When a primary knock-on gallium atom in GaN (P6<sub>3</sub>mc) (wurtzite structure, bonded to 4 N, 192-atom cell at 0 K, kicked about 3° off [11-20], 33° from pointing at a bonded neighbour, on a line that passes 0.2 Å from the Ga atom 3.2 Å ahead, one trajectory after a recoil of 74 eV) is calculated with PBEsol on r2SCAN geometries (remark: not checked against measurements), the stored defect energy after relaxation is 7.40 eV.
When a recoiling O atom in Si2N2O (sinoite structure, axes c < b < a, bonded to 2 Si, 200-atom cell at 0 K, kicked about 3° off [001], 79° from pointing at a bonded neighbour, on a line that passes 0.2 Å from the O atom 4.8 Å ahead, one trajectory after a recoil of 17.2 eV) is calculated with RPBE on r2SCAN geometries (remark: not checked against measurements), the stored defect energy after relaxation is 7.80 eV.
We ran r2SCAN molecular dynamics on a primary knock-on fluorine atom in AlF<sub>3</sub> (α-AlF3 structure, bonded to 2 Al, 176-atom cell at 0 K, kicked along [0.7 0.3 -1 0.95], 28° from pointing at a bonded neighbour, on a line that passes 0.8 Å from the F atom 5.0 Å ahead) (remark: not checked against measurements) and found that its stored energy of the relaxed damage for a recoil energy of 42.8 eV is 5.55 eV.
When a primary knock-on aluminum atom in AlAs (F-43m) (bonded to 4 As, 144-atom cell at 0 K, kicked about 3° off [110], 38° from pointing at a bonded neighbour, on a line that passes 0.2 Å from the Al atom 4.0 Å ahead) is calculated with r2SCAN molecular dynamics (remark: not checked against measurements), the stored energy of the relaxed damage for a recoil energy of 11.9 eV is 5.43 eV.
When a recoiling W atom in WS2 (2H polytype, bonded to 6 S, 150-atom cell at 0 K, at r2SCAN+rVV10's lattice, kicked along [1 -0.71 -0.29 -0.73], 24° from pointing at a bonded neighbour, on a line that passes 1.0 Å from the S atom 2.2 Å ahead, one trajectory after a recoil of 18.8 eV) is calculated with RPBE on r2SCAN geometries (remark: not checked against measurements), the stored defect energy after relaxation is 9.42 eV.
We ran RPBE on r2SCAN geometries on a primary knock-on antimony atom in AlSb (F-43m) (bonded to 4 Al, 144-atom cell at 0 K, kicked about 3° off [100], 52° from pointing at a bonded neighbour, on a line that passes 2.0 Å from the Al atom 4.7 Å ahead, one trajectory after a recoil of 13.1 eV) (remark: not checked against measurements) and found that its stored defect energy after relaxation is 6.72 eV.
When a recoiling N atom in BN (F-43m) (bonded to 4 B, 184-atom cell at 0 K, kicked along [-0.08 -1 -0.75], 33° from pointing at a bonded neighbour, on a line that passes 0.4 Å from the N atom 2.5 Å ahead, one trajectory after a recoil of 32.6 eV) is calculated with HSE06 on r2SCAN geometries (remark: not checked against measurements), the stored defect energy after relaxation is 14.49 eV.